vdW-DF3-opt2 gives YOI in P4/nmm a magnetic moment of 0.0 μB/atom.
DFT-r2SCAN gives Lu2PBr2 in P-3m1 a room-temperature resistivity of 29 μΩ cm.
r2SCAN+rVV10 gives CsCaICl2 in Cmcm a computed band gap Eg of 4.2 eV.
DFT-r2SCAN predicts that Laves phase Ti2Ni3Si has a volume of 12 Å3/atom.
DFT-r2SCAN gives ordered Sr0.5Ca0.5As in P63/mmc a mass per unit volume of 4.00 g/cm^3, an E_compound − E_competing phases of -9 meV per atom and a cohesive energy (E_coh) of 3.70 eV per atom.
r2SCAN+rVV10 predicts that Li2MgIr2 in I4/mmm has a mass per unit volume of 9.41 g/cm^3, a cohesive energy (E_coh) of 4.11 eV per atom and a Fermi-level density of states of 0.737 per eV per atom.
RPBE gives CuBe2BS4 in I-4 (compare: mixture) a GGA-RPBE atomic volume of 14.83 Å3/atom and a ΔEf (RPBE) of -0.597 eV per atom.
DFT-r2SCAN gives Na6SnAs (sodium tin arsenide) in P-6m2 a magnetic moment of 0.0 μB/atom.
DFT-r2SCAN gives full-Heusler Ru2TiSi a volume of 13 Å3/atom.
r2SCAN, from the optical spectrum predicts that KZr3C2O2 in R-3m (wavelength: 633, thickness: 10) has a free-carrier plasma energy of 3.78 eV.
DFT-r2SCAN gives tetragonal WO3 in P4/ncc a magnetic moment of 0.0 μB/atom.
r2SCAN+rVV10 gives BaSe3 in P-421m a frequency of the lowest-lying optical mode of 63 1/cm, a highest zone-centre vibrational frequency including the LO shift of 255 1/cm and a frequency of Ba vibrating in phase with its periodic images of 81 1/cm.
DFT-r2SCAN predicts that Ti3RhN (titanium rhodium nitride) in P4/mmm has a computed band gap Eg of 0.0 eV.
rev-vdW-DF2 predicts that AuSe6Br2 in P-1 has a volume of 26 Å3/atom.
the Bethe-Salpeter equation (on r2SCAN's bands) gives chromatite (calcium chromate) a BSE-calculated electron–hole binding energy of the lowest-lying spin-singlet exciton of 2.035 eV, a first bright exciton energy above S1 of 528 meV, an offset above S1 of the lowest singlet exciton that is not optically dark of 528 meV, a total oscillator strength of the lowest bright exciton of 0.27 per nm³, a f_osc (first bright exciton, optimal polarization) of 0.8 per nm³ and a singlet–triplet energy gap ΔEST of 432.2 meV.
DFT-r2SCAN gives La2ThGa in Cmcm a formation energy from the elements of -0.2 eV per atom.